cubic intermetallic CuAu₃ (space group Pm3̄m, #221) / DFT (r2SCAN) / nearest neighbours (Cu–Au): 2.84 Å
trigonal lanthanum copper indium oxide LaCu₂InO₄ (space group P3̄m1, #164) / DFT (r2SCAN) / nearest neighbours (Cu–O): 1.80 Å / nearest neighbours (In–O): 2.27 Å / nearest neighbours (La–O): 2.38 Å
monoclinic GaLiSSe (space group Cc, #9) / DFT (r2SCAN) / nearest neighbours (Ga–S): 2.29 Å / nearest neighbours (Ga–Se): 2.40 Å / nearest neighbours (Li–S): 2.43 Å
tetragonal intermetallic Ta₂NbW₅ (space group I4/mmm, #139) / DFT (r2SCAN) / nearest neighbours (Nb–W): 2.77 Å / nearest neighbours (W–W): 2.77 Å / nearest neighbours (Ta–W): 2.79 Å
hexagonal intermetallic Mg₁₄ZnAl (space group P6̄m2, #187) / DFT (r2SCAN) / nearest neighbours (Mg–Zn): 3.07 Å / nearest neighbours (Mg–Mg): 3.08 Å / nearest neighbours (Mg–Al): 3.10 Å
trigonal rubidium manganese palladium chloride Rb₃Mn₂PdCl₉ (space group P3̄m1, #164) / r2SCAN+U+rVV10 / nearest neighbours (Mn–Cl): 2.48 Å / nearest neighbours (Pd–Cl): 2.51 Å / nearest neighbours (Rb–Cl): 3.52 Å
tetragonal intermetallic Ta₂CrRu (space group P4/mmm, #123) / DFT (r2SCAN) / nearest neighbours (Ta–Cr): 2.70 Å / nearest neighbours (Ta–Ru): 2.70 Å
monoclinic CsO₁₂P₄Pr (space group P2₁, #4) / DFT (r2SCAN) / nearest neighbours (P–O): 1.47 Å / nearest neighbours (Pr–O): 2.40 Å / nearest neighbours (Cs–O): 3.04 Å